{"formula": "ZnPdPtSr", "sg": "R3m", "xc": "r²SCAN+SOC", "calculated bandgap energy [eV]": 0.00}
{"formula": "NiRuW2", "sg": "Pmm2", "case": "[001] axis strained uniaxially by +1%", "xc": "HSE06", "avg. Fermi velocity vF [10⁵ m/s]": 4.325, "energy difference ΔE with respect to the unstrained lattice [meV atom⁻¹]": 1.567, "stress along the uniaxial loading direction (positive for tension) [GPa]": 3.694}
{"formula": "YLa2Al", "sg": "I-4m2", "xc": "PET-MAD-S 1.6 (machine-learned potential)", "remark": "doubtful: the cell is unstable against strain in DFT", "stiffness matrix element C44 [GPa]": 21.81, "Poisson's ratio (Hill)": 0.295, "longitudinal sound velocity vl (polycrystalline) [km s⁻¹]": 3.619, "transverse acoustic velocity vT in polycrystalline form [km s⁻¹]": 1.951, "θD from elastic constants [K]": 211.0}
{"formula": "PbZr3Ba4O12", "sg": "Im-3m", "xc": "HSE06", "calculated smallest direct gap [eV]": 4.043}
{"formula": "SnHfS4", "sg": "P-3m1", "xc": "LDA", "cell volume per atom [A^3/atom]": 21.2}
{"formula": "SnCdRhRu", "sg": "F-43m", "case": "keeping the RuRhZnSn lattice", "xc": "PET-OMat-S (machine-learned potential)", "lowest zone-center optical phonon frequency (negative if imaginary) [cm^-1]": 185.2}
{"formula": "MoWSnS6", "sg": "Cm", "case": "[010] axis strained uniaxially by -1%", "xc": "DD-PBE0", "calculated bandgap energy [eV]": 0.63}
{"formula": "Ni4YLa3", "sg": "Cm", "xc": "HSEsol", "D(E) averaged from about 0.4 eV below to about 0.4 eV above EF [states/eV per atom]": 0.578, "alloy formation enthalpy from the Cmcm parent compounds LaNi and YNi [meV atom⁻¹]": 3.748}